Simulation summary

Q: What does RPBE//rev-vdW-DF2 give for CoH(tmeda)Cl adsorbed on Co(0001) (tmeda: tetramethylethylenediamine) (remark: the same calculation in rev-vdW-DF2 missed its lab check; some starts fell apart, so it may be short-lived)?
A: The formation energy (against Co(s), CH4(g), NH3(g), HCl(g) and H2(g)) is 6.39 eV.

Q: What does optB88-vdW//rev-vdW-DF2 give for cyclic C(CH)CHCHCHCHCH adsorbed on the Mo(110) surface (remark: the same calculation in rev-vdW-DF2 missed its lab check)?
A: The formation energy (against CH4(g) and H2(g)) is 5.00 eV.

Task: estimate the rev-vdW-DF2 result for CH3CCH2 adsorbed on Al-terminated γ-TiAl(110) (remark: this method missed its lab check).
Answer: formation energy (against CH4(g) and H2(g)) 2.52 eV

Q: What does RPBE//rev-vdW-DF2 give for Ru(C2H5)(CO)/Ru(0001) (remark: the same calculation in rev-vdW-DF2 missed its lab check; some starts fell apart, so it may be short-lived)?
A: The formation energy (against Ru(s), CH4(g), H2O(g) and H2(g)) is 3.83 eV.